Computed values

At the SevenNet-l3i5 (machine-learned potential) level, Zr3Ni2Si4 (C2/m) shows a formation enthalpy of -0.87 eV/atom.
According to PET-OMAD-S (machine-learned potential), Au6Zn8Ga (R-3) (remark: without LO-TO splitting) has an ω_max(Γ) of 204 1/cm.
According to PBEsol, a Sb substitutional on As (site 2 of 2) in Y8GeAs4S3 (R-3m) (site fraction 1/8) has an electronic DOS in a window of about ±0.4 eV centered on the Fermi energy of 0.249 states/eV per atom.
According to LDA, Ti3Ta2NbGe4 (Amm2) (remark: doubtful: it includes the strain energy of another functional's geometry) has a formation enthalpy of -0.62 eV/atom.
According to PBEsol, the neutral Bi self-interstitial in BaPtBiO6 (P312) (27-atom cell, chemical potentials of the pure elements) has a ΔEf of -2.76 eV.
At the PBEsol level, the (110) surface of MgTiTa (P4/nmm) (6.9 Å film) shows a γ_surf of 1.78 J m⁻².
At the r2SCAN level, a neutral S-on-Ta antisite defect (site 1 of 2) in Ta2MoVS8 (Pmm2) (24-atom cell, chemical potentials of the pure elements) (remark: doubtful: it includes the strain energy of another functional's geometry) shows a ΔEf of 6.21 eV.
At the r2SCAN+SOC level, the BaMgPtGe2 (100) surface (I-4m2) (thickness t = 8.8 Å) (remark: doubtful: it includes the strain energy of another functional's geometry) shows a γ_surf of 0.84 J m⁻².